When Na3AsS4 (I-43m) is calculated with HSE06, the computed minimum direct band gap is 2.800 eV and the directionally averaged hole effective mass (harmonic mean) is 0.976 m_0.

We ran PBEsol on intermetallic Ti2NbCu12 (I4/m) (P = 5 GPa) and found that its mean atomic volume is 12.0 Å^3/atom.

We ran r2SCAN0 on the lithium magnesium iron oxide LiMgFeO3 (Imm2) and found that its computed band gap Eg is 4.90 eV.

We ran HSE06 on the zinc aluminum boride ZnAl2B6 (P6/mmm) (P6/mmm-ordered, unlike-pair fraction 42%) and found that its density of electronic states g(E) within roughly 0.4 eV on either side of the Fermi level is 0.089 states/eV per atom.